{"compound": "LiMg₂Pt₃Sb₃", "space_group": "P3m1", "method": "DFT (r2SCAN)", "least plasma energy over polarisations [eV]": 5.31, "share of sunlight that a flat surface absorbs [%]": 31, "plasmonic quality −ε1/ε2 at 633 nm": 2.42, "reflectance at 633 nm [%]": 78, "transmittance of daylight through a film 10 nm thick [%]": 75}
{"compound": "CuInHfS₃", "space_group": "Cmcm", "method": "DFT (PBE)", "density [g/cm³]": 5.87, "energy above competing phases [meV/atom]": 17, "cohesive energy [eV/atom]": 4.52}
{"compound": "CsPd₂Si₂", "space_group": "I4/mmm", "method": "DFT (r2SCAN)", "volume [Å³/atom]": 25.3}
{"compound": "Li₂ZnSe₂", "space_group": "R3m", "method": "DFT (r2SCAN)", "density [g/cm³]": 3.89, "energy above competing phases [meV/atom]": 18, "cohesive energy [eV/atom]": 3.12}